DFT results

Compound & Space group & Functional & Result \\
\hline
WMnPd$_{14}$ & P4/mmm, tetragonal & r2SCAN meta-GGA & W 5d PDOS per atom integrated over occupied states 4.6; centroid of the occupied W 5d PDOS (E$_{F}$ = 0) -3.54 eV; Mn 3d PDOS per atom integrated over occupied states 5.4; centroid of the occupied Mn 3d PDOS (E$_{F}$ = 0) -2.97 eV; Pd 4d PDOS per atom integrated over occupied states 9.3; centroid of the occupied Pd 4d PDOS (E$_{F}$ = 0) -2.76 eV \\
Y4Ru3Zn & P4/mmm & r2SCAN meta-GGA & Y 4d PDOS per atom integrated over occupied states 2.1; centroid of the occupied Y 4d PDOS (E$_{F}$ = 0) -1.96 eV; Ru 4d PDOS per atom integrated over occupied states 7.5; centroid of the occupied Ru 4d PDOS (E$_{F}$ = 0) -1.66 eV; Zn 3d PDOS per atom integrated over occupied states 9.9; centroid of the occupied Zn 3d PDOS (E$_{F}$ = 0) -7.51 eV \\
BaP$_{4}$O$_{11}$ & P2$_{1}$/c, monoclinic & r2SCAN meta-GGA & Ba 5p PDOS per atom integrated over occupied states 5.9; centroid of the occupied Ba 5p PDOS (E$_{VBM}$ = 0) -9.29 eV; P 3p PDOS per atom integrated over occupied states 1.2; centroid of the occupied P 3p PDOS (E$_{VBM}$ = 0) -5.76 eV; O 2p PDOS per atom integrated over occupied states 5.0; centroid of the occupied O 2p PDOS (E$_{VBM}$ = 0) -2.85 eV \\
Cr$_{6}$GaAl & Pm-3, cubic & r2SCAN meta-GGA & Al 3p PDOS per atom integrated over occupied states 2.6; centroid of the occupied Al 3p PDOS (E$_{F}$ = 0) -3.35 eV \\
La$_{6}$PdGe$_{2}$ & P-62m, hexagonal & r2SCAN meta-GGA & La 5d PDOS per atom integrated over occupied states 2.2; centroid of the occupied La 5d PDOS (E$_{F}$ = 0) -1.48 eV; La 4f PDOS per atom integrated over occupied states 0.1; centroid of the occupied La 4f PDOS (E$_{F}$ = 0) -1.24 eV; Pd 4d PDOS per atom integrated over occupied states 9.1; centroid of the occupied Pd 4d PDOS (E$_{F}$ = 0) -3.49 eV \\
Sn$_{6}$AsSe$_{3}$S$_{2}$ & C2/m, monoclinic & r2SCAN+rVV10 & Sn 5s PDOS per atom integrated over occupied states 1.8; centroid of the occupied Sn 5s PDOS (E$_{F}$ = 0) -6.09 eV; Sn 5p PDOS per atom integrated over occupied states 1.8; As 4s PDOS per atom integrated over occupied states 1.6; centroid of the occupied As 4s PDOS (E$_{F}$ = 0) -10.88 eV; As 4p PDOS per atom integrated over occupied states 3.7 \\
Ca$_{2}$Au$_{3}$Ga$_{4}$Sn & P-4m2, tetragonal & r2SCAN meta-GGA & Sn 5s PDOS per atom integrated over occupied states 1.3; centroid of the occupied Sn 5s PDOS (E$_{F}$ = 0) -7.85 eV; Sn 5p PDOS per atom integrated over occupied states 2.8; centroid of the occupied Sn 5p PDOS (E$_{F}$ = 0) -3.95 eV \\
C26H30N8NiS4 & P-1 & r2SCAN+rVV10 & H 1s PDOS per atom integrated over occupied states 0.6; centroid of the occupied H 1s PDOS (E$_{VBM}$ = 0) -6.57 eV; S 3p PDOS per atom integrated over occupied states 4.3; centroid of the occupied S 3p PDOS (E$_{VBM}$ = 0) -3.50 eV \\
Ba$_{2}$IrZn$_{3}$Sn$_{4}$ & P-4m2, tetragonal & r2SCAN meta-GGA & Ba 5p PDOS per atom integrated over occupied states 6.0; centroid of the occupied Ba 5p PDOS (E$_{F}$ = 0) -13.68 eV; Ir 5d PDOS per atom integrated over occupied states 8.4; centroid of the occupied Ir 5d PDOS (E$_{F}$ = 0) -2.04 eV; Zn 3d PDOS per atom integrated over occupied states 10; centroid of the occupied Zn 3d PDOS (E$_{F}$ = 0) -7.67 eV \\
C$_{13}$H$_{14}$BrNO$_{3}$ & C2, monoclinic & r2SCAN+rVV10 & C 2p PDOS per atom integrated over occupied states 2.7; centroid of the occupied C 2p PDOS (E$_{VBM}$ = 0) -4.61 eV; H 1s PDOS per atom integrated over occupied states 0.7; centroid of the occupied H 1s PDOS (E$_{VBM}$ = 0) -5.09 eV; O 2p PDOS per atom integrated over occupied states 4.5; centroid of the occupied O 2p PDOS (E$_{VBM}$ = 0) -3.41 eV \\
LaMg4Ga2 & Cmmm & r2SCAN meta-GGA & La 5d PDOS per atom integrated over occupied states 2.3; centroid of the occupied La 5d PDOS (E$_{F}$ = 0) -1.72 eV; La 4f PDOS per atom integrated over occupied states 0.1; centroid of the occupied La 4f PDOS (E$_{F}$ = 0) -1.13 eV; Ga 4s PDOS per atom integrated over occupied states 1.3; centroid of the occupied Ga 4s PDOS (E$_{F}$ = 0) -6.32 eV \\
C$_{24}$H$_{16}$Cl$_{4}$I$_{2}$N$_{4}$O$_{4}$Ru$_{2}$ & P-1, triclinic & r2SCAN+rVV10 & Cl 3p PDOS per atom integrated over occupied states 5.5; centroid of the occupied Cl 3p PDOS (E$_{VBM}$ = 0) -1.91 eV \\
Nb5VSn2 & P-4m2 & r2SCAN meta-GGA & Sn 5p PDOS per atom integrated over occupied states 2.9; centroid of the occupied Sn 5p PDOS (E$_{F}$ = 0) -3.25 eV \\
Y$_{4}$SnGeTe$_{2}$ & I-4m2, tetragonal & r2SCAN+rVV10 & Y 4d PDOS per atom integrated over occupied states 2.0; centroid of the occupied Y 4d PDOS (E$_{F}$ = 0) -2.42 eV; Sn 5s PDOS per atom integrated over occupied states 1.4; centroid of the occupied Sn 5s PDOS (E$_{F}$ = 0) -7.04 eV; Sn 5p PDOS per atom integrated over occupied states 3.3; centroid of the occupied Sn 5p PDOS (E$_{F}$ = 0) -1.35 eV \\
Ho$_{5}$NiPb$_{3}$ & P6$_{3}$/mcm, hexagonal & r2SCAN meta-GGA & Ho 5d PDOS per atom integrated over occupied states 2.0; centroid of the occupied Ho 5d PDOS (E$_{F}$ = 0) -2.03 eV; Ni 3d PDOS per atom integrated over occupied states 8.9; centroid of the occupied Ni 3d PDOS (E$_{F}$ = 0) -2.11 eV; Pb 6s PDOS per atom integrated over occupied states 1.5; centroid of the occupied Pb 6s PDOS (E$_{F}$ = 0) -8.98 eV \\
Sc$_{2}$Cu & Cmcm, orthorhombic & r2SCAN meta-GGA & Sc 3d PDOS per atom integrated over occupied states 1.9; centroid of the occupied Sc 3d PDOS (E$_{F}$ = 0) -1.27 eV; Cu 3d PDOS per atom integrated over occupied states 9.7; centroid of the occupied Cu 3d PDOS (E$_{F}$ = 0) -3.31 eV \\
Rb$_{3}$NaZn$_{2}$F$_{8}$ & P-3m1, trigonal & r2SCAN meta-GGA & Rb 4p PDOS per atom integrated over occupied states 6.0; centroid of the occupied Rb 4p PDOS (E$_{VBM}$ = 0) -7.42 eV; Zn 3d PDOS per atom integrated over occupied states 9.9; centroid of the occupied Zn 3d PDOS (E$_{VBM}$ = 0) -2.63 eV; F 2p PDOS per atom integrated over occupied states 5.8; centroid of the occupied F 2p PDOS (E$_{VBM}$ = 0) -1.47 eV \\
Mg$_{5}$ZnIn$_{6}$ & Immm, orthorhombic & r2SCAN meta-GGA & Zn 3d PDOS per atom integrated over occupied states 10; centroid of the occupied Zn 3d PDOS (E$_{F}$ = 0) -7.57 eV; In 5s PDOS per atom integrated over occupied states 1.4; centroid of the occupied In 5s PDOS (E$_{F}$ = 0) -5.44 eV; In 5p PDOS per atom integrated over occupied states 2.7; centroid of the occupied In 5p PDOS (E$_{F}$ = 0) -3.15 eV \\
minyulite (KAl$_{2}$(PO$_{4}$)$_{2}$F·4H$_{2}$O) & - & r2SCAN+rVV10 & K 3p PDOS per atom integrated over occupied states 6.0; centroid of the occupied K 3p PDOS (E$_{VBM}$ = 0) -10.86 eV; Al 3p PDOS per atom integrated over occupied states 0.7; centroid of the occupied Al 3p PDOS (E$_{VBM}$ = 0) -5.16 eV; H 1s PDOS per atom integrated over occupied states 0.4; centroid of the occupied H 1s PDOS (E$_{VBM}$ = 0) -7.11 eV \\
Zr$_{6}$FePd$_{2}$ & P-62m, hexagonal & r2SCAN meta-GGA & Zr 4d PDOS per atom integrated over occupied states 3.1; centroid of the occupied Zr 4d PDOS (E$_{F}$ = 0) -1.68 eV; Fe 3d PDOS per atom integrated over occupied states 7.0; centroid of the occupied Fe 3d PDOS (E$_{F}$ = 0) -1.87 eV; Pd 4d PDOS per atom integrated over occupied states 9.2; centroid of the occupied Pd 4d PDOS (E$_{F}$ = 0) -3.62 eV \\
TaPdPtCu & I-4m2, tetragonal & r2SCAN meta-GGA & Ta 5d PDOS per atom integrated over occupied states 3.9; centroid of the occupied Ta 5d PDOS (E$_{F}$ = 0) -3.64 eV; Pd 4d PDOS per atom integrated over occupied states 9.2; centroid of the occupied Pd 4d PDOS (E$_{F}$ = 0) -4.40 eV; Pt 5d PDOS per atom integrated over occupied states 8.9; centroid of the occupied Pt 5d PDOS (E$_{F}$ = 0) -4.59 eV \\
Mn$_{2}$Pt$_{5}$Sn & Pbam, orthorhombic & r2SCAN meta-GGA & Sn 5p PDOS per atom integrated over occupied states 2.9; centroid of the occupied Sn 5p PDOS (E$_{F}$ = 0) -4.89 eV \\
Y$_{2}$Ni$_{2}$Sn$_{3}$ & Cmcm, orthorhombic & r2SCAN meta-GGA & Sn 5p PDOS per atom integrated over occupied states 2.9; centroid of the occupied Sn 5p PDOS (E$_{F}$ = 0) -2.84 eV \\
TiNi5Sb & P4/mmm & r2SCAN meta-GGA & Sb 5p PDOS per atom integrated over occupied states 3.6; centroid of the occupied Sb 5p PDOS (E$_{F}$ = 0) -4.43 eV \\
EuAl2Se2S2 & Cccm & r2SCAN+rVV10 & Eu 5d PDOS per atom integrated over occupied states 1.2; Eu 4f PDOS per atom integrated over occupied states 7.0; centroid of the occupied Eu 4f PDOS (E$_{VBM}$ = 0) -0.07 eV; Al 3p PDOS per atom integrated over occupied states 1.6; Se 4p PDOS per atom integrated over occupied states 4.6; centroid of the occupied Se 4p PDOS (E$_{VBM}$ = 0) -4.17 eV \\
Ba$_{3}$SrMg$_{8}$ & P3m1, trigonal & r2SCAN meta-GGA & Ba 5p PDOS per atom integrated over occupied states 6.0; centroid of the occupied Ba 5p PDOS (E$_{F}$ = 0) -14.18 eV \\
Sr$_{2}$CaSn$_{6}$ & C2/m, monoclinic & r2SCAN meta-GGA & Sn 5s PDOS per atom integrated over occupied states 1.6; centroid of the occupied Sn 5s PDOS (E$_{F}$ = 0) -7.29 eV; Sn 5p PDOS per atom integrated over occupied states 3.0; centroid of the occupied Sn 5p PDOS (E$_{F}$ = 0) -2.67 eV \\
CeZr7O16 & P1 & r2SCAN meta-GGA & O 2p PDOS per atom integrated over occupied states 4.9; centroid of the occupied O 2p PDOS (E$_{VBM}$ = 0) -2.15 eV \\
YMnGaO$_{5}$ & Pbam, orthorhombic & r2SCAN+U & Y 4d PDOS per atom integrated over occupied states 1.1; centroid of the occupied Y 4d PDOS (E$_{VBM}$ = 0) -2.68 eV; Mn 3d PDOS per atom integrated over occupied states 4.8; centroid of the occupied Mn 3d PDOS (E$_{VBM}$ = 0) -3.75 eV; Ga 4s PDOS per atom integrated over occupied states 0.5; centroid of the occupied Ga 4s PDOS (E$_{VBM}$ = 0) -5.48 eV \\
Fe$_{2}$CoSnC & Cmmm, orthorhombic & r2SCAN meta-GGA & Sn 5p PDOS per atom integrated over occupied states 3.0; centroid of the occupied Sn 5p PDOS (E$_{F}$ = 0) -4.39 eV; C 2p PDOS per atom integrated over occupied states 3.5; centroid of the occupied C 2p PDOS (E$_{F}$ = 0) -5.46 eV \\
La$_{4}$CoBi & C2/c, monoclinic & r2SCAN meta-GGA & La 5d PDOS per atom integrated over occupied states 2.3; centroid of the occupied La 5d PDOS (E$_{F}$ = 0) -1.66 eV; La 4f PDOS per atom integrated over occupied states 0.2; centroid of the occupied La 4f PDOS (E$_{F}$ = 0) -1.44 eV; Co 3d PDOS per atom integrated over occupied states 7.9; centroid of the occupied Co 3d PDOS (E$_{F}$ = 0) -2.01 eV \\
Mn$_{3}$Ni$_{12}$Sb & P4/mmm, tetragonal & r2SCAN meta-GGA & Mn 3d PDOS per atom integrated over occupied states 5.7; centroid of the occupied Mn 3d PDOS (E$_{F}$ = 0) -2.59 eV; Ni 3d PDOS per atom integrated over occupied states 8.8; centroid of the occupied Ni 3d PDOS (E$_{F}$ = 0) -2.12 eV; Sb 5s PDOS per atom integrated over occupied states 1.6; centroid of the occupied Sb 5s PDOS (E$_{F}$ = 0) -10.99 eV \\